Calculations on the monoclinic Cs₂Al₂P₂S(010) surface (C2/m, #12) (film 5.9 angstroms in thickness) with HSE06 yield a VBM depth below vacuum of 4.12 eV.
Calculations on a neutral Pd vacancy in tetragonal MnPdP (P4/nmm, #129) (24-atom simulation cell) with rVV10 yield an electronic DOS in a window of about ±0.4 eV centered on the Fermi energy of 0.549 states/eV per atom, a spin polarization near EF of -33.15 %, a net magnetic moment of the simulation cell (spin only) of 15.03 μ_B and a largest single-site spin moment (m_max) of 1.956 μ_B.